Computed values

| crystal | case | method | remark | result |
|---|---|---|---|---|
| Zr(NMe2)4 adsorbed on Si0.5Ge0.5(100)-(2×1), with one Cl on each dimer atom | molecular adsorbate, areal density 0.82 nm⁻² | r2SCAN+rVV10 | the gap nearly closes, so it's sensitive to the cell and method; one random arrangement of the alloy; at best metastable, as a reacted form is lower in r2SCAN+rVV10 | shortest nonbonded Zr···Cl distance between adsorbate Zr and surface Cl 4.08 Å; largest change in d(Zr–N) from the free to the adsorbed molecule 0.015 Å |
| ZrCl4 adsorbed on β-Si3N4(0001) with 6.0 Cl and 6.0 NH per nm² | coverage 0.67 per nm², intact | r2SCAN+rVV10 | - | shortest nonbonded Zr···Cl distance between adsorbate Zr and surface Cl 4.33 Å; largest change in d(Zr–Cl) from the free to the adsorbed molecule 0.004 Å |